Simulation summary

With r2SCAN ΔSCF on r2SCAN+rVV10 geometries, we obtain for a Te atom (bonded to 2 Si) of gaseous bis(trimethylsilyl)tellurium (Te(SiMe3)2) (isolated molecule) (remark: its lab check passed, but lacked some of these elements) a core-level Te 3d5/2 binding-energy shift (relative to Te bonded to 2 C in gaseous TeEt2) of -0.87 eV, an initial-state part of the Te 3d5/2 shift (relative to Te bonded to 2 C in gaseous TeEt2) of -0.48 eV and a final-state (screening) part of the Te 3d5/2 shift (relative to Te bonded to 2 C in gaseous TeEt2) of -0.39 eV.